First-principles data

formula & case & theory & remark & thermodynamically stable charge state for E_F at the Si₀.₇₅Ge₀.₂₅ valence band maximum [e] & most stable defect charge when the Fermi energy is at the bottom of the Si₀.₇₅Ge₀.₂₅ conduction band [e] \\
\hline
Zn on Si's site near the interface of pseudomorphic Si0.75Ge0.25 on Si(001) & 2.0 Å into the Si0.75Ge0.25 from interface 1, at a site bonded to 4 Si & HSE06 & one site in one model; shallow levels aren't counted & 0.00 & -2 \\
interstitial hydrogen near the SiO₂-on-Si₀.₇₅Ge₀.₂₅(001) interface, Si₀.₇₅Ge₀.₂₅ strained to Si & host a-SiO₂, depth from interface 1: 0.6 Å, bonded neighbors: 1 Si at q = +1, 1 Si at q = -1 & HISS & one site in one model; shallow levels aren't counted; includes a wider rearrangement of the stack; its rebonding leaves an atom further out short of a bond & 1 & 0.00 \\